DFT results

HSE06 run on CuAu-ordered AlGaAs2, nickel on the gallium site, an ordered alloy finished: shortest Ni–As bond length, q = 0 = 2.38 Å, off-centre displacement of the Ni atom at charge 0 = 0.08 Å, shortest Ni–As bond length, q = -1 = 2.39 Å, off-centre displacement of the Ni atom at charge -1 = 0.11 Å, shortest Ni–As bond length, q = -2 = 2.36 Å, off-centre displacement of the Ni atom at charge -2 = 0.06 Å